* wurtzite GaN, Be-Be pair (Be_{Ga}–Be_{Ga}), charge -1, spin 1/2, about Cs symmetry, nucleus: Be with 3 N at 1.70 to 1.72 Å, part of the defect, 2.71 Å from the atom with the most spin: r2SCAN on HSE06 geometries isotropic part of the beryllium-9 hyperfine coupling tensor 1.81 MHz, ⁹Be dipolar HFC constant A_dip (A∥ = A_iso + 2A_dip) -0.54 MHz, beryllium-9 nuclear quadrupole coupling constant (NQCC) 2.04 MHz, ∫(ρ↑ − ρ↓) dV over the atom's Voronoi cell 0.008 electrons
* C (No. 227), Be-Be pair (Be_{C}–Be_{C}), charge 0, spin 1, about C3v symmetry, nucleus: Be with 3 C at 1.77 Å and 1 Be at 1.86 Å, part of the defect, 1.77 Å from the atom with the most spin: PBEsol on HSE06 geometries isotropic part of the beryllium-9 hyperfine coupling tensor 3.69 MHz, ⁹Be dipolar HFC constant A_dip (A∥ = A_iso + 2A_dip) 0.86 MHz, beryllium-9 nuclear quadrupole coupling constant (NQCC) 0.55 MHz, ∫(ρ↑ − ρ↓) dV over the atom's Voronoi cell 0.134 electrons
* BN (No. 216), Be-Be pair (Be_{B}–Be_{B}), charge -1, spin 1/2, about C2v symmetry, nucleus: Be with 4 N at 1.63 to 1.69 Å, part of the defect, 1.69 Å from the atom with the most spin, mean of 2 alike: r2SCAN on HSE06 geometries isotropic part of the beryllium-9 hyperfine coupling tensor 3.29 MHz, ⁹Be dipolar HFC constant A_dip (A∥ = A_iso + 2A_dip) -1.20 MHz, beryllium-9 nuclear quadrupole coupling constant (NQCC) 0.64 MHz, ∫(ρ↑ − ρ↓) dV over the atom's Voronoi cell 0.020 electrons